Calculated properties

Compound & Space group & Theory & ΔH$_f$ [eV per atom] \\
\hline
ZrRhPdAu & No. 47 & r2SCAN & -0.75 \\
Er$_3$Ni$_{19}$B$_{10}$ & No. 12 & r2SCAN & -0.45 \\
Zr$_2$Fe$_3$Ge & No. 194 & r2SCAN & -0.39 \\
Na4Ac3SbS8 & R-3m & r²SCAN+rVV10 & -1.75 \\
Rb$_2$LiGeI$_5$ & No. 36 & r²SCAN+rVV10 & -1.17 \\
Y$_2$AgGe$_3$ & No. 69 & r2SCAN & -0.62 \\
Ba3In2Ge4 & C2/m & r2SCAN & -0.59 \\
BaPtSb & P63/mmc & r²SCAN+rVV10 & -1.06 \\
VFeCoBe & No. 216 & r2SCAN & -0.18 \\
TaPdZn$_2$ & No. 123 & r2SCAN & -0.26 \\
ZnGa$_2$ & No. 139 & r2SCAN & 0.12 \\
Sc$_5$ZrAs$_6$ & No. 12 & r2SCAN & -1.56 \\